Simulation summary

## amorphous SiO2 with a surface OH density of 4.1 nm⁻², band of the twist of CH2 bonded to C and N (mixed with the wag of CH2 bonded to C and N; the higher in wavenumber of 2 such; one mode per cell) at the reacting site before the step O-H* + (O)2Hf(NEtMe)2* → (O)3Hf(NEtMe)* + HNEtMe (earlier: Hf(NEtMe)4 binds at O-H and loses NEtMe as HNEtMe, then the grafted group loses NEtMe as HNEtMe to another O-H), computational cell 1.5 nm² in area
rev-vdW-DF2 results
remark: such values missed their lab check in r2SCAN+rVV10; one small patch, and a learned potential made the glass
harmonic frequency: 1294 1/cm

## β-phase Si3N4 (0001) surface with areal densities of 6.0 NH2/nm² and 6.0 NH/nm², band of the bend of NH bonded to two Si (mixed with the wag of NH2 bonded to Si; torsion of NH2 bonded to Si; the lower in wavenumber of 2 such; one mode per cell) at the reacting site after the step Mo(CO)6 → Mo(CO)5* + CO, computational cell 1.5 nm² in area
r2SCAN+rVV10 results
remark: such values missed their lab check in r2SCAN+rVV10; the product may have lower forms; less sure, as it couples to atoms that were held
harmonic frequency: 722 1/cm